Computed values

VSb3(PO4)6 [P1]; r²SCAN+U; elastic stiffness constant C45 0.8 GPa; elastic stiffness constant C46 1.5 GPa; elastic stiffness constant C56 -7.9 GPa
YCrGeO5 [Pbam]; r²SCAN+U; elastic stiffness constant C44 72.8 GPa; elastic stiffness constant C55 105 GPa; elastic stiffness constant C66 108 GPa